rhombohedral Rb$_{2}$Mg$_{3}$NbF$_{12}$ (#166) by r2SCAN => E$_{f}$ -3.5 eV per atom
monoclinic Co$_{2}$PdPt$_{2}$ (#12) by r2SCAN => E$_{f}$ -0.1 eV per atom